DFT results

* β-Ga2O3 (C2/m), F on O's site next to a vacancy of Ga, on the Ga site with 4 O neighbours at a mean 1.84 Å and the O site with 3 Ga neighbours at a mean 1.91 Å, net spin 1 μB at charge -1 and 0 μB at charge -2, in a metastable form at charge -2: HISS (remark: the host also self-traps holes; such values missed their lab check) emission width at 0 K (hole capture at charge -2) 0.60 eV
* Si2H6 adsorbed on Si-terminated Mo3Si(110) precovered with 14.8 F per nm², periodic surface cell of 1.35 square nanometres: rev-vdW-DF2 (remark: this method missed its lab check on clean surfaces; the surface itself rearranges; the layer rearranges into a lower form than its reference; it may split as it lands; an adsorbate has partly split; may include a further rebuilding of the surface; it binds differently on the clean surface) change in adsorption energy from the clean surface (positive if weaker) 1.42 eV